Computed values

* decomposition of adsorbed SiHCH3 to adsorbed CH3 and adsorbed SiH on the Co(0001) surface: harmonic transition-state theory on r2SCAN+rVV10//rev-vdW-DF2 (remark: the same calculation in rev-vdW-DF2 missed its lab check on barriers) log10(kf/s⁻¹) at 200 °C 0.1, log10(kf/s⁻¹) at 300 °C 2.2, log10(kf/s⁻¹) at 400 °C 3.7, log10 of the reverse rate constant in s⁻¹ at 300 °C, per site at unit coverages 7.0
* α-cristobalite SiO2(101) with a single-silanol density of 4.9 nm⁻², band of the Si-O stretch of OH bonded to Hf and Si (mixed with the motion of the slab's own bonds; one mode per cell) at the reacting site after the step O-HfCl3* + H2S → O-HfCl2(SH)* + HCl (earlier: HfCl4 binds at O-H and loses Cl as HCl), in-plane cell area of 1.6 nm²: r2SCAN+rVV10 (remark: the product may have lower forms) average interatomic distance in the bonds that stretch 1.677 Å, longitudinal interatomic force constant (Cartesian IFC) of the bond 18.5 eV/Å², contribution of the assigned motion to the band 68 %
* pristine iridium (111) substrate, Cl atom (in ClMoO2; bonded to Mo) of the adsorbed product of the step MoO2Cl2 → MoO2Cl* + Cl*, adsorbed at an areal density of 0.98/nm²: r2SCAN on r2SCAN+rVV10 geometries (remark: the product may have lower forms) Bader atomic charge q(Cl) in the electronic ground state -0.49 e, Bader charge on core-ionised Cl, counting the hole's positive charge 0.05 e, Bader electron gain ΔN of the adsorbate in response to core ionization (overestimates the transferred charge) 0.74
* SiC (space group F-43m), N on Si's site at the intrinsic stacking fault on (111), charge +1, relative to its site in the bulk on the polar fault's lower-energy side: r2SCAN (VASP) (remark: not checked against measurements; uncertain by about 0.01 eV from the potential step across the fault) relative energy of the site with local hexagonal stacking 0.3 Å from the fault midplane on the cation-face side 0.141 eV, relative defect energy ΔE at a hexagonal (h) site 2.2 Å from the fault mid-plane towards the anion-polar face 0.278 eV, relative energy of the site with local cubic stacking 2.8 Å from the fault midplane on the cation-face side 0.002 eV, site energy at 4.7 Å from the fault center toward the anion face (cubic stacking) 0.259 eV, site energy at 12.3 Å from the fault center toward the anion face (cubic stacking) 0.245 eV
* the first transition state in the aqueous cleavage of the Si-N bond of Si(OPO(OH)2)(OH)2-NHSiH3 (a cluster model of nitride in phosphoric acid) by HF, 3 further explicit waters, etchant at 1 mol/L, associative path; at this point: Si-F forms: B3LYP-D4/C-PCM Si-N bond distance (bond to the leaving group) 1.834 Å, abs(ν_imag) 151 cm-1, incipient Si–F bond length 2.414 Å, angle between the incoming and leaving groups at the reaction center 173 deg
* t-HfO2 (110) slab in vacuum (P42/nmc, 12 cation layers), clean slab, indexed to a 3.6 × 3.6 × 5.2 Å bulk cell: LDA on r2SCAN+rVV10 geometries (remark: not checked against measurements; it may have no barrier to the lower form; only metastable) surface energy per unit area (mean of both faces) 2.07 J m⁻², energy above the bulk monoclinic (P21/c) polymorph 394.9 meV per cation, magnitude of the vacuum-level offset between the two faces 0.01 eV
* β-N4Si3 (space group P6_3/m), P–vacancy complex (P_{Si}–V_{N}), charge -1, spin 1/2, on the N site with 3 Si at a mean 1.74 Å, about C1 symmetry, nucleus: Si with 4 N at 1.72 to 1.74 Å, 5.4 Å from the atom with the most spin: HSE06 hybrid DFT (remark: this charge is never the stable one; the isotropic part lacks core polarization) smallest-magnitude principal value of the ²⁹Si hyperfine tensor -28.8 MHz, middle principal silicon-29 HFC value by magnitude -28.9 MHz, ²⁹Si principal hyperfine coupling constant of largest magnitude -33.7 MHz
* low-density a-InGaZnO4 (ρ = 4.75 g/cm³), hydroxyl's O at interstitial H (charge +1): r2SCAN meta-GGA (remark: such values missed their lab check; a learned potential made the glass; some sites aren't minima in HSE06; some sites include a lasting rearrangement of the glass) mean magnitude of the ¹⁷O quadrupolar coupling constant C_Q over 32 sites 5.88 MHz, lower end of the range of ¹⁷O C_Q magnitudes across 32 sites 3.62 MHz, largest absolute ¹⁷O NQCC (C_Q) of 32 oxygen sites 7.84 MHz, variability (1 SD) in the magnitude of the ¹⁷O QCC (C_Q) across 32 sites 1.09 MHz, mean abs(C_Q) of ¹⁷O bonded to 1 Ga and 1 Zn (4 sites) 6.51 MHz, size of the quadrupole coupling C_Q of ¹⁷O (mean over the 4 sites where it's bonded to 2 In) 6.73 MHz
* atomic Cl on the mixed Ni/Si-terminated NiSi(111) surface: r2SCAN+rVV10//rev-vdW-DF2 (remark: the same calculation in rev-vdW-DF2 missed its lab check) adsorption energy (negative values indicate binding) -3.98 eV, formation energy relative to HCl(g) and H2(g) -1.71 eV
* Si(100)-(2×1):H with H–Si–Si–H dimers, C atom (in CO2; bonded to 2 O, and to Si of the surface) of reacted CO2 (inserted into a surface Si-Si bond), adsorbed at an areal density of 0.85/nm²: PBEsol ΔSCF on r2SCAN+rVV10 geometries (remark: not checked against measurements; other products may be lower; less sure, as electrons probably drifted into a level that the hole pulls down) C 1s XPS peak shift in binding energy, referenced to C with 2 bonded O neighbours in CO2 vapour -5.35 eV
* bare Cu(111) versus amorphous TiO2 with 4.1 OH per nm², initial uptake of HfCl4 after the inhibitor ethanol (100 Pa; a layer with a one-molecule gap in each cell wherever it stays), precursor at 10 Pa: transition-state theory on rev-vdW-DF2//r2SCAN+rVV10 (no better than guessing on published processes) (remark: this method missed its lab check on sticking probabilities; first steps on ideal surfaces, not a film's selectivity; one patch of a glass that a learned potential made; the limits are for a further step that takes 1 s or no time; this approach missed its lab check on selectivity; uptake on TiO2 is rough) lower estimate of log10 of the relative uptake rate, Cu(111) vs. TiO2, at T = 150 °C -8.8, lower estimate of log10 of the relative uptake rate, Cu(111) vs. TiO2, at T = 250 °C -10.2, maximum log10 ratio of uptake rates, Cu(111) over TiO2, at 150 °C (upper bound) 0.0, maximum log10 ratio of uptake rates, Cu(111) over TiO2, at 250 °C (upper bound) 0.0
* CH3C(C)C(CC)CHCHCC_ads on ruthenium (0001): rev-vdW-DF2 d(C_ads–Ru_surf), shortest 1.97 Å, length of the longest C-C bond within the adsorbed species 1.51 Å
* YF3(010), ligand transfer F* + SiHCl(CH3)2 → Cl* + SiHF(CH3)2, which hands Cl to a top Y atom (originally bonded to 8 F), 1.66 nm² cell: r2SCAN+rVV10 equilibrium length of the newly formed Cl-Y bond in the optimized product structure 2.73 Å
* θ-Al2O3 (space group C2/m), vacancy of Al, charge -1, spin 1, on the Al site with 4 O at a mean 1.77 Å, about C2h symmetry, nucleus: Al with 4 O at 1.73 to 1.80 Å, 3.2 Å from the atom with the most spin, mean of 2 alike: PBEsol on HSE06 geometries (remark: the isotropic part lacks core polarization) a_iso(²⁷Al) -0.54 MHz, ²⁷Al anisotropic hyperfine constant b (A∥ = a + 2b) 0.24 MHz
* Ta (space group Im-3m), uniaxial tension along [111] superimposed on a constant hydrostatic pressure of 8 GPa, other stress components relaxed, stress and strain relative to the hydrostatic state: GGA-PBEsol (remark: not checked against measurements; in r2SCAN an instability sets in before the peak) ideal tensile strength σ_ideal at the first Cauchy stress maximum 34.8 GPa, nominal tensile strain at the stress maximum 35 %
* hexagonal 2H-MoS2 (P63/mmc) with S sites 2.08% occupied by P (7.7×10²⁰ dopants/cm³), layered bulk crystal, periodic neutral dopants, pristine r2SCAN+rVV10 cell, no SOC: LAK on r2SCAN+rVV10 geometries (remark: not checked against measurements) VBM energy of the doped crystal relative to the pristine VBM, after alignment at the host cores 0.101 eV, retained spectral weight at the valence band maximum (VBM) 94 %, fraction of the valence band edge state on phosphorus 3.5 %, CBM energy of the doped crystal relative to the pristine CBM, after alignment at the host cores 0.025 eV, unfolded spectral weight of the conduction band minimum 97 %, fraction of the conduction band edge state on phosphorus 0.1 %